Simulation summary

An In atom (bonded to 6 O at 2.04 to 2.39 Å) in indium gallium oxide (amorphous, 1 In per 1 Ga) (defect-free quenched configuration #7) was studied in LAK on r²SCAN geometries (remark: such values missed their lab check, which had only other elements; a learned potential made the glass), where its quadrupole coupling C_Q of ¹¹⁵In equals 259 MHz.
Within DFT-r2SCAN, an N dangling bond + F, backed by two Si, near the interface of Si3N4 on polar Al0.25Ga0.75N faces (interface 2 between Al0.25Ga0.75N (N face, (000-1)) and amorphous Si3N4, 1.8 Å into the Si3N4) (remark: one site in one model; a metastable level in HSE06; the glass itself may hold the carrier; a lower structure may be missing; a nearby site is lower; a lower state of another sort isn't counted; the carrier is trapped on other atoms nearby; the same calculation in HSE06 missed its lab check) is found to have a transition level above valence band of Al0.25Ga0.75N (+1/0) of 0.75 eV.
Within r²SCAN with HSE06 band edges, Mo in an interstitial position in rhombohedral TiBaO3 (remark: a lower state may be missing; less sure for a partly filled d or f shell; an unsure finite-size correction; the host's gap is unsure; the guest may have taken a host atom's site) is found to have a transition level above valence band (+6/+5) of 2.10 eV, a transition level below conduction band (+6/+5) of 1.86 eV, a transition level above valence band (+5/+4) of 2.35 eV and a transition level below conduction band (+5/+4) of 1.61 eV.
the reactant complex (RC) of the protolysis Mo(NH2)3Cl2(g) + NH3(g) → Mo(NH2)4Cl(g) + HCl(g) (spin doublet) was studied in PW6B95-D3(BJ)//ωB97X-D3(BJ) (remark: not checked against measurements), where its enthalpy at 298 K relative to the separated reactants equals -46.3 kJ/mol.
Within DFT-r2SCAN, a dangling bond on a Ge atom bound to three Si atoms in the vicinity of the unstrained Si0.75Ge0.25(001)–SiO2 interface (0.5 Å into the Si0.75Ge0.25 from interface 2, total charge 0, reaction: Ge• + HCl → Ge-Cl + H) (remark: one path at one site in one model; the released atom ends up bonded, not free; only H's modes are counted, with one too many at the saddle; not checked against measurements) is found to have a zero-point correction to the forward barrier (with hydrogen) of -0.029 eV, a zero-point correction to the forward barrier (with deuterium) of -0.020 eV, a zero-point correction to the reverse barrier (with hydrogen) of 0.021 eV, a zero-point correction to the reverse barrier (with deuterium) of 0.015 eV, a zero-point correction to the reaction energy (with hydrogen) of -0.050 eV and a zero-point correction to the reaction energy (with deuterium) of -0.035 eV.
Within DFT-HSE06, V_Ga near the interface of Al2SiO5 with the (0001) face of GaN (1.5 Å into the GaN from interface 2 (N-face (000-1) GaN against Al2SiO5), site bonded to 4 N) (remark: one site in one model; shallow levels aren't counted; the defect moves or rebonds away from this site; includes a wider rearrangement of the stack) is found to have a stable charge with the Fermi level at the VBM of GaN of 4 e and a stable charge with the Fermi level at the CBM of GaN of -3 e.
A Ga atom (bonded to 4 O; 3.95 Å from the defect) at an O vacancy (charge 0; the missing O was bonded to 1 Ga and 3 Zn; nearest metals Ga at 1.4 Å, Zn at 1.7 Å, Zn at 2.0 Å, Zn at 2.3 Å and Zn at 3.4 Å) in gallium zinc oxide (amorphous, 1 Ga per 5 Zn) was studied in LAK on r²SCAN geometries (remark: such values missed their lab check; a learned potential made the glass), where its quadrupole coupling C_Q of ⁷¹Ga equals 14.9 MHz.
Ag on Zn's site next to N on O's site in wurtzite ZnO [P63mc] (in its lowest form at each charge) was studied in DD-r²SCAN (remark: not checked against measurements), where its lowest principal value of the elastic dipole (positive if it expands the crystal) (charge +2, Fermi level at the valence band top) equals 19.4 eV, its middle principal value of the elastic dipole (positive if it expands the crystal) (charge +2, Fermi level at the valence band top) equals 24.2 eV and its highest principal value of the elastic dipole (positive if it expands the crystal) (charge +2, Fermi level at the valence band top) equals 26.5 eV.
Substitutional Mg neighboring substitutional N in cubic diamond (C) (charge +1, spin 1, about C3v symmetry, nucleus: C with 4 C at 1.52 to 1.55 Å, 2.31 Å from the atom with the most spin, mean of 3 alike) was studied in r²SCAN on HSE06 geometries, where its net spin on the atom (in its Voronoi cell) equals 0.037 electrons.
A surface Ti atom (bonded to 5 N, and to N of the adsorbate; level with the adsorbate-free surface's top heavy atom; one of 4 alike) beside the adsorbed product of the step Sn(NMe2)4 → Sn(NMe2)3* + NMe2* on bare TiN(100) surface (0.86 nm⁻² coverage) was studied in r²SCAN ΔSCF on r²SCAN+rVV10 geometries (remark: its lab check passed, but had no case like this; its calibration, in a metal, may not carry over; the product may have lower forms), where its core-level Ti 2p3/2 binding energy (from the Fermi level, calibrated to one measured line) equals 455.05 eV.
An O atom (bonded to 3 Ga; 3.80 Å from the defect) at an O vacancy holding one H (charge -1; as H on metal; the missing O was bonded to 3 Ga; nearest metals Ga at 1.5 Å, Ga at 1.7 Å, Ga at 2.0 Å, Ga at 3.1 Å and Ga at 3.3 Å) in amorphous Ga2O3 was studied in HSE06 on r²SCAN geometries (remark: such values missed their lab check; a learned potential made the glass; metals trap two of the electrons), where its quadrupole coupling C_Q of ¹⁷O equals 5.58 MHz.
Within DFT-HSE06, Ti on La's site in hexagonal La2O3 [P-3m1] (charge 0, spin 1/2, about Cs symmetry, nucleus: O with 1 Ti at 2.03 Å and 3 La at 2.45 to 2.51 Å, 2.03 Å from the atom with the most spin) is found to have an isotropic ¹⁷O hyperfine coupling a of 1.61 MHz, an axial ¹⁷O hyperfine coupling b (A∥ = a + 2b) of -4.93 MHz, a quadrupole coupling eQVzz/h of ¹⁷O of -0.88 MHz, a field-gradient asymmetry η of 0.84, a net spin on the atom (in its Voronoi cell) of 0.034 electrons and a net p spin on the atom (in its PAW sphere) of 0.011 electrons.